Calculated properties

Calculations on C vacancy in C14H8Cu2N6O in C2/c (site 8f at 0.05 0.29 0.44, in equilibrium with the phases into which the crystal would decompose) with r2SCAN+rVV10 with HSE06 band edges (remark: further charges may be stable) yield a formation energy with the Fermi level at midgap of 2.04 eV.
With DFT (r2SCAN), we obtain for FeNb$_3$S$_6$(10-10) in P6$_3$22 (outermost layer FeNb$_2$S$_4$, subsurface Nb$_2$S$_4$) a WF of 4.4 eV.